Simulation summary

Formula & Space group & Functional & Formation energy [eV/atom] \\
\hline
GdCu₅In & Pnma & PBE+U & -0.21 \\